First-principles data

Q: What does HSE06 give for a substitutional Ti impurity at the Rh site (TiRh) in B2 RhAl (1 in 16)?
A: The substitution energy is 2.71 eV.